Computed values

amorphous-phase InGaZnO4, Ga atom (bonded to 4 O; 3.28 Å from the defect) at an O vacancy with one H 2.2 Å away (charge -1; as H on metal; the missing O was bonded to 1 Ga and 2 Zn; the metals nearest to the vacant site are Zn at 1.6 Å, Ga at 1.7 Å, Zn at 1.7 Å, Zn at 2.7 Å and Zn at 3.3 Å) by LAK on r2SCAN geometries (remark: such values missed their lab check; a learned potential made the glass; it may ionize in a larger cell; metals trap two of the electrons, and in HSE06 such forms are almost never as stable as charge +1) -> ⁷¹Ga quadrupole coupling constant (C_Q) -22.3 MHz
m-zirconium(IV) oxide, nearest-neighbor H_i–Ta_Zr pair, charge -1, C1 symmetry, local vibrational mode: the highest of 3, mainly a stretch of Ta-H by HSE06 at r2SCAN's lattice -> mode frequency (harmonic) 1725 cm-1
CuAu-I ordered In0.5Ga0.5As, nearest-neighbor V_Ga–S_As pair, ordered phase of the alloy, minimum-energy defect configuration at each q by HSEsol (remark: not checked against measurements) -> relaxation volume in charge state -2 with the Fermi level at the valence band maximum -17.7 Å3, relaxation volume in charge state -2 with the Fermi level at the conduction band minimum -48.3 Å3, strain derivative of the defect formation energy, dE_f/dε, for biaxial tension in the (001) plane, q = -2, EF at the VBM 113 meV/%, strain coefficient of the formation energy (tension positive) for uniaxial loading along [100] of the tetragonal cell with free lateral relaxation, most negative or least positive over orientations, charge -2, Fermi level at EV 41 meV/%, upper limit over orientations of the formation energy vs. tensile strain slope, [100] uniaxial stress in the tetragonal setting, charge -2, Fermi energy at the valence band edge 70 meV/%
otherwise bare In0.25Ga0.75N(10-10), reaction NH3(g) + CH3* → NH2* + CH4(g) (exchange with a surface group; the molecule's H atom bonds to the surface group's C atom, and the rest of the molecule stays on the surface) at a surface Ga atom, N-H at a neighbouring site, 1.39 nm² periodic surface cell by r2SCAN+rVV10 (remark: one random arrangement of the alloy; the saddle covers only a later part of the step) -> net Bader charge of the reacting Ga atom at the saddle point 1.69 e, net Bader charge of the reacting C atom at the saddle point -0.44 e, net Bader charge of the reacting N atom at the saddle point -1.25 e, net Bader charge of the reacting H atom at the saddle point 0.38 e
amorphous In-Ga-Zn-O (In:Ga:Zn = 10:1:1), O atom (bonded to 3 In; 3.39 Å from the defect) at an O vacancy holding one H (charge -1; as H on metal; the missing O was bonded to 4 In; nearest metals In at 2.0 Å, In at 2.0 Å, In at 2.5 Å, In at 2.5 Å and Zn at 3.4 Å) by DFT-r2SCAN (remark: such values missed their lab check; a learned potential made the glass; it may ionize in a larger cell; metals trap two of the electrons, and in HSE06 such forms are almost never as stable as charge +1) -> ¹⁷O C_Q 4.82 MHz, asymmetry parameter of the nuclear quadrupole interaction 0.39
clean Ru(0001), band of the in-plane vibration of H bonded to three Ru (mixed with the up-and-down vibration of H bonded to three Ru; the higher in wavenumber of 2 such; 3 modes per cell) at the reacting site after the step SiH3* → SiH2* + H* (earlier: SiH4 dissociates at its bond to H), computational cell 1.0 nm² in area by DFT-PBEsol (remark: not checked against measurements; other bonds also changed, which the equation doesn't show; the product may have lower forms) -> infrared intensity per cell for polarization perpendicular to the surface 1.5 km/mol
diffusion of Si along the coincidence interface between Rh(111) and N-terminated TiN(111), 16:13 coincidence cell, rotation angle 13.9°, TiN strained by -0.4% and -0.4% by RPBE (remark: the same calculation in r2SCAN missed its lab check; an idealized interface) -> Em of the substitutional Si–Rh vacancy pair along [-101] 1.20 eV, Em of the substitutional Si–Rh vacancy pair along [1-21] 1.20 eV
hafnium diboride (HfB2) [P6/mmm], chromium diffusion via vacancies, on the Hf sublattice, in a pair with one Hf vacancy by PBEsol on r2SCAN geometries (remark: not checked against measurements; activation energies built on it missed their lab check) -> in-plane migration barrier, (001) plane 5.76 eV, upper-bound activation energy for migration in three dimensions 8.93 eV, peak energy of the highest impurity–vacancy exchange step, measured from the most strongly bound impurity–vacancy pair 4.05 eV